Calculated properties

Crystal  Space group  Case  Theory  Relative enthalpy ΔH vs. the face-centered cubic structure [meV atom⁻¹]
Kr  #194  under an applied pressure of 8 GPa  SevenNet-l3i5+D3(BJ) (machine-learned potential)  -2.440
Xe  #229  under an applied pressure of 4 GPa  rVV10  26.16